Q: What does r2SCAN give for Y3Ru2Ge3 [Cmcm] (wavelength: 633, thickness: 10)?
A: The chroma C* is 1, the solar absorptance αs (flat surface) is 51 %, the T_vis (daylight, 10 nm thick film) is 32 %, the width of the spectral range with hyperbolic behavior is 0.00 eV and the reflectivity difference ΔR between polarisations at λ = 633 nm is 11 points.

Q: What does r²SCAN+rVV10, calibrated give for rhombohedral K2Sn2O3 [R-3m]?
A: The δIS(¹¹⁹Sn) is 2.08 mm/s.

Q: What does r²SCAN+rVV10 give for K2TiOF4 [P4mm]?
A: The calculated E_gap is 4.27 eV.

Task: estimate the r2SCAN result for KCu2Ge [R-3m].
Answer: calculated E_gap 0.00 eV